Calculations on the aqueous cleavage of the Ti-N bond of Ti(OOH)(OH)2-NHTi(OH)3 (a cluster model of titanium nitride in peroxide) by HCl (explicit solvation by 3 further H2O, 1 mol/L etchant with its constituents already together, a pathway other than the lowest identified, initiated by coordination of the new group to the metal) with ωB97M-V/C-PCM//B3LYP-D4 (remark: this method missed its lab check; rough, as a constrained structure stands in for a saddle; the metal has fewer neighbors than in many solids, so may react far more easily than its film; the metal may hold too few waters; ωB97M-V's barriers on metals are below measured ones; forms with a further bridge, which can be much lower, were left out) yield a Gibbs energy barrier at 25 °C (largest rise from the reactants or any minimum reached first) of 76.3 kJ/mol.